crystal, space group, case, method, remark, result
Re6Cl17F, Cm, -, r2SCAN, -, calculated widest DOS gap near the Fermi level EF 0.996 eV; calculated electronic gap between occupied and empty levels 0.996 eV
Sr₆Sb₃O₂, -, "film with its surfaces parallel to the (101) planes, about 15 Å thick, orientation given in the ordered crystal's axes, with nitrogen in place of the outermost oxygen", HSE06, -, density of states within about 0.2 eV of the Fermi energy 0.650 states/eV per atom
Al₄Mn₈TiTa₃, "Pm3̄m, #221", -, SevenNet-0 (machine-learned potential), -, Voigt–Reuss–Hill shear modulus 75.37 GPa; VRH-averaged elastic modulus E 201.5 GPa; highest Γ-point phonon frequency of the simulation cell 350.9 1/cm; TiMn₂Al–TaMn₂Al mixing energy (Fm3̄m endmembers as reference) -14.27 meV per atom; isotropic Poisson ratio (VRH) 0.337; longitudinal wave velocity of the polycrystalline aggregate 5.897 km/s
Rh₂V₃(110) surface, "I4/mmm, #139", 8.3 Å thick layer, HSE06, doubtful: it includes the strain energy of another functional's geometry, γ_surf 2.64 J m-2
TiMo5Al2, P-4m2, -, r²SCAN+SOC, -, density of states within about 0.4 eV of the Fermi energy 0.595 states/eV per atom
In4Ga2Te3Se3, Cm, "sheet, 2 layers", SOGGA, doubtful, EA 4.21 eV
Au₆SrGe, "R3̄m, #166", -, PET-OMat-S (machine-learned potential), -, heat of formation -0.28 eV/atom
Sc5GeS5, C2/m, "(100) surface, 11.0 Å film", LDA, doubtful: it includes the strain energy of another functional's geometry, γ_surf 1.77 J m-2
Li₈O₂BrCl₃, "Amm2, #38", -, r2SCAN, -, Li₄OBr₂–Li₄OCl₂ mixing energy (I4/mmm endmembers as reference) 3.718 meV per atom
Ru₃WSi₂, "P4/mmm, #123", "germanium-for-silicon substitution, doped with 25% germanium", HISS, -, density of states within about 0.4 eV of the Fermi energy 0.287 states/eV per atom
Mo₃ZrS₅Te₃, "P3m1, #156", "neutral native sulfur interstitial, supercell size: 36 atoms", r2SCAN, doubtful, total spin magnetic moment of the cell 1.938 μ_B
Al₂CuPt₂, "P4/mbm, #127", "iridium-for-platinum substitution, site fraction 1/12", HSE06, doubtful: it includes the strain energy of another functional's geometry, substitution energy E_sub 0.34 eV
AgZr₂Sc₆, -, "film with its surfaces parallel to the (101̄0) planes, about 15 Å thick, orientation given in the ordered crystal's axes, with hafnium in place of the outermost scandium", HSEsol, -, calculated E_gap 0.00 eV
Pd₂PuSi₂, "I4/mmm, #139", -, OFR2, not the ground state, magnetic moment per atom 1.01 μB/atom
In₅As₂Sb₃(010) surface, "Imm2, #44", 11.2 Å thick layer, r2SCAN, -, EA 4.23 eV
MoNbS₂Se₂, "P1̄, #2", "neutral niobium-site vacancy, 24-atom supercell, elemental reference states", rVV10, doubtful: it relaxed to a cell whose proportions differ from the given one's by over 8%, E_f 4.88 eV